| Crystal | System | Method | Remark | Length of the new Si-Ge bond in the product (shorter of two) [Å] | Length of the new Si-Ge bond in the product (longer of two) [Å] |
|---|---|---|---|---|---|
| H-precovered Si₀.₅Ge₀.₅(001)-(2×1), reaction site excepted, under −2.0% epitaxial strain to match Si | reaction Si2H6(g) → SiH3* + SiH3* (dissociative adsorption) at the two atoms of one dimer (bare Ge and bare Ge), surface supercell of 2.36 nm² | r2SCAN+rVV10 | one random arrangement of the alloy | 2.37 | 2.37 |
| clean Ge(111)-2×2 with adatoms | reaction Si2H6(g) → SiH3* + SiH3* (dissociative adsorption; SiH3 goes to the Ge adatom and SiH3 to the Ge rest atom) at an adatom and the nearest rest atom (bare Ge and bare Ge), 1.66 nm² cell | r2SCAN+rVV10 | - | 2.38 | 2.40 |